Simulation summary

TiNbMoAl5 (P4/mmm), neutral Al vacancy (next to 6 Al, 2 Mo, 2 Nb and 2 Ti), 32-atom cell; LDA; electronic DOS in a window of about ±0.4 eV centered on the Fermi energy: 0.594 states/eV per atom
MnB (I4$_{1}$/amd), Ni-for-Mn substitution (NiMn), substituted fraction x = 1/16; r2SCAN+rVV10; electronic DOS in a window of about ±0.4 eV centered on the Fermi energy: 0.342 states/eV per atom; spin polarization around the Fermi energy: -9.62 %; total spin magnetic moment of the cell: 32.69 μB; largest local spin magnetic moment μ$_{spin}$: 2.384 μB